We ran r2SCAN on a boron interstitial in cubic Al₈SbAs₇ (F4̄3m, No. 216) (alloy with an ordered atomic arrangement) (remark: this charge state isn't settled) and found that its r_min(B–Al), charge state q = +3 is 2.15 Å.